Simulation summary

HSE06 run on CoVSiGe (Pmm2), 1/1 superlattice finished: density of states within about 0.4 eV of the Fermi energy = 0.397 states/eV per atom
HSE06 run on GaZnTi (P63/mmc) finished: bulk modulus B = 121 GPa
BLYP run on InZr2Mg (P4/mmm) finished: theoretical band-gap energy = 0.00 eV
GGA-PBEsol run on CdKTlO2 (I4mm) finished: electron band mass = 0.99 m_e
GGA-PBEsol run on ordered Sc0.5Al0.5N (Pmc21) finished: formation energy per atom = -1.60 eV per atom
TASK run on Al2S2Te (I41md) finished: direction-averaged hole mass m_h (harmonic mean) = 2.047 m_e, median optical transition energy = 7.597 eV
r²SCAN run on InCdAgS3 (Cm) finished: formation energy per atom = -0.64 eV per atom
vdW-DF2 run on ordered Mg0.75Zn0.25Se (P-43m) finished: electron band mass = 0.16 m_e
MACE-MPA-0 (machine-learned potential) run on HfCo2Ge2 (I4/mmm) finished: formation energy per atom = -0.42 eV per atom
r²SCAN run on HfBi2 (P4/nmm) finished: c33 = 152.6 GPa, c44 = 26.30 GPa, Hill-averaged Poisson ratio = 0.312, polycrystalline longitudinal sound velocity = 3.197 km/s, S-wave velocity of the polycrystalline material = 1.672 km/s, Θ_D (elastic) = 185.5 K
MGGAC run on HfFeZn4 (F-43m) finished: direction-averaged hole mass m_h (harmonic mean) = 0.408 m_e
PBEsol+DMFT run on NiAs-type TiSe finished: largest local d moment surviving at long times in the paramagnet = 0.263 μB, largest unscreened (instantaneous) d-shell local moment = 1.666 μB, quasi-particle mass in units of the bare band mass = 1.360
r²SCAN run on Pb2Sn2SSeTe2 (R3m), 2/2 superlattice finished: electron band mass = 0.17 m_e
SevenNet-l3i5 (machine-learned potential) run on V2RuPt (Pmmm), 3 + 3 superlattice finished: atomic volume = 14.0 Å3/atom
rigid-ion Morse (force field) run on SrO (P63/mmc) finished: G_Hill = 38.08 GPa, Hill-averaged Young's modulus = 97.39 GPa, c11 = 112.5 GPa, c12 = 53.84 GPa, c13 = 38.26 GPa, c33 = 182.0 GPa; vs experiment: SrO (cubic, Fm-3m): Young's modulus = 143 GPa (polycrystal, 293 K); SrO (rock salt, Fm-3m): shear modulus = 59.1 GPa (single crystal, 298 K, Hill average from single-crystal constants, ultrasonic pulse)
HSE03 run on ordered Mg0.75Zn0.25S (P-43m) finished: theoretical band-gap energy = 3.87 eV
r²SCAN run on BiPbSnSbO4Cl2 (Amm2), 1/1 superlattice finished: ρ_calc = 6.854 g/cm3, mean NN distance = 2.379 Å, lattice parameter a = 5.491 Å, unit cell dimension b = 5.545 Å, lattice constant c = 12.60 Å, mean interatomic distance between antimony and its 4 nearest neighbouring atoms = 2.111 Å
PET-OMat-S (machine-learned potential) run on HfFe2Al (Fm-3m) finished: formation energy per atom = -0.35 eV per atom
r²SCAN run on MgCaGeSiN4 (P1), 2/2 superlattice finished: theoretical band-gap energy = 3.47 eV
LDA run on ZnCo4Fe2Si (P4/mmm), 1/1 superlattice finished: bulk modulus B = 246 GPa
LDA run on Pb2Sb2O4ICl (Amm2) finished: direction-averaged hole mass m_h (harmonic mean) = 3.321 m_e
PET-OMat-S (machine-learned potential) run on Ag2SiSTe2 (Cmc21) finished: bulk modulus B = 40 GPa
r²SCAN run on NiCo4 (Immm) finished: magnetic moment = 1.58 μ_B/atom
LDA run on Mg2Pt2AlGa (P-3m1), 2 + 2 superlattice (remark: doubtful: it includes the strain energy of another functional's geometry) finished: formation energy per atom = -0.76 eV per atom